Computed values

DFT (r2SCAN) gives interstitial H (charge -1) in amorphous In-Ga-Zn oxide (In:Ga:Zn = 3:2:1) (remark: not checked against measurements; a learned potential made the glass; with the core hole its sign may differ; some sites aren't minima in HSE06; some sites include a lasting rearrangement of the glass; most sites probably have a lower form) a 1σ scatter of initial-state O 1s core-level binding-energy shifts over 32 sites, each averaged over the O within 4 Å of the defect, with respect to the same atoms in the defect-free structure of 0.07 eV. DFT (r2SCAN) gives an O vacancy holding two H (charge +2) in amorphous oxide with a metal composition of In:Ga:Zn = 1:3:6 (remark: not checked against measurements; a learned potential made the glass; with the core hole its sign may differ; some sites aren't minima in HSE06; some sites include a lasting rearrangement of the glass) a 1σ of the initial-state O 1s ΔBE across 8 sites (mean over non-OH O within 4 Å of the defect, vs. the same atoms without the defect) of 0.03 eV. DFT (r2SCAN) predicts that an O vacancy holding one H (charge +1) in amorphous Ga-Zn oxide (Ga:Zn = 1:2) (remark: not checked against measurements; a learned potential made the glass; with the core hole its sign may differ; some sites include a lasting rearrangement of the glass) has a 1σ scatter of initial-state O 1s core-level binding-energy shifts over 21 sites, each averaged over the O within 4 Å of the defect, with respect to the same atoms in the defect-free structure of 0.12 eV.